DFT results

## missing O atom near the interface of amorphous La2O3 with amorphous SiO2, 0.5 Å into the amorphous La2O3 from interface 1, at a site bonded to 2 La + 1 Si
HISS results
remark: one site in one model; not converged with the cell's size; the same calculation in HSE06 missed its lab check
trap energy ET − EV for the +1/0 transition, with respect to the a-La2O3 valence band: 2.63 eV